## delafossite silver aluminate in R-3m, Ni atom occupying an Al lattice site, 1 out of 7
r²SCAN results
substitutional energy: 5.78 eV

## Co2PdNi5 in R3m, Pt substituting for Ni (site 2 of 5), 20% Pt
optB86b-vdW results
density of electronic states g(E) within roughly 0.4 eV on either side of the Fermi level: 1.359 states/eV per atom
spin polarization near the Fermi level: -60.81 %
total magnetization of the cell: 6.361 Bohr magnetons
largest local magnetic moment (spin contribution): 1.742 Bohr magnetons

## In2GaAl3Sb6 in Pmm2, Zn atom occupying an Al lattice site (site 1 of 2), 1 out of 6
LDA results
calculated largest eigenvalue gap in the neighborhood of the Fermi level: 0.234 eV
calculated HOMO-LUMO gap: 0.000 eV

## WRh3(100) surface in Pmmn, 8.6-Å-thick slab
HSE06 results
density of electronic states g(E) within roughly 0.2 eV on either side of the Fermi level: 0.753 states/eV per atom